First-principles data

Within ωB97M-V//ωB97X-D3(BJ), gaseous Rh(Me-amd) (name: (N,N'-dimethylacetamidinato)rhodium) (remark: a ground state's spin is unsure) is found to have a ground state multiplicity M of 1.

gaseous WOBr was studied in ωB97M-V//PBE0-D3(BJ), where its electronic ground-state spin multiplicity equals 4.

gaseous W(CO)5(N2) was studied in ωB97M-V//PBE0-D3(BJ), where its electronic ground-state spin multiplicity equals 1.

gaseous FeO(OH) (name: hydroxooxoiron) was studied in ωB97M-V//ωB97X-D3(BJ) (remark: a ground state's spin is unsure), where its ground state multiplicity M equals 6.